Calculated properties

## NiPdPtAl (I4̄m2, No. 119)
DFT (r2SCAN) results
nearest-neighbour Ni–Pd distance: 2.60 Å
nearest-neighbour Ni–Pt distance: 2.60 Å
nearest-neighbour Pd–Al distance: 2.60 Å

## BaCaHgSb₂ (Cmc2₁, No. 36)
r²SCAN+rVV10 results
nearest-neighbour Hg–Sb distance: 2.86 Å
nearest-neighbour Ca–Sb distance: 3.16 Å
nearest-neighbour Ba–Sb distance: 3.47 Å

## Sc₂GeC (P6₃/mmc, No. 194)
DFT (r2SCAN) results
nearest-neighbour Sc–C distance: 2.28 Å
nearest-neighbour Sc–Ge distance: 2.96 Å

## BaCuCmSe3 (Cmcm)
r²SCAN+rVV10 results
nearest-neighbour Cu–Se distance: 2.45 Å
dNN(Cm–Se): 2.86 Å
nearest-neighbour Ba–Se distance: 3.24 Å

## VMn₂Pd₅ (Pbam, No. 55)
DFT (r2SCAN) results
nearest-neighbour V–Pd distance: 2.66 Å
nearest-neighbour Mn–Pd distance: 2.70 Å

## Hf₆RhZn₅ (Immm, No. 71)
DFT (r2SCAN) results
nearest-neighbour Hf–Zn distance: 2.82 Å
nearest-neighbour Hf–Rh distance: 2.83 Å

## Pd4In3Al (P4/mmm)
DFT (r2SCAN) results
nearest-neighbour Pd–Al distance: 2.65 Å
nearest-neighbour Pd–In distance: 2.82 Å

## Fe₃CoPd₄ (C2/m, No. 12)
DFT (r2SCAN) results
nearest-neighbour Fe–Pd distance: 2.65 Å
nearest-neighbour Fe–Co distance: 2.66 Å

## CaPd₄ (Imma, No. 74)
DFT (r2SCAN) results
closest Pd–Pd contact distance: 2.66 Å
nearest-neighbour Ca–Pd distance: 2.81 Å

## FeCo₅Ni₁₂ (Cmmm, No. 65)
DFT (r2SCAN) results
closest Co–Co contact distance: 2.43 Å
closest Ni–Ni contact distance: 2.45 Å
nearest-neighbour Fe–Ni distance: 2.47 Å

## Ag2Zn (C2/c)
DFT (r2SCAN) results
nearest-neighbour Ag–Zn distance: 2.76 Å

## SrP₂O₆ (P2₁/c, No. 14)
DFT (r2SCAN) results
nearest-neighbour P–O distance: 1.47 Å
nearest-neighbour Sr–O distance: 2.44 Å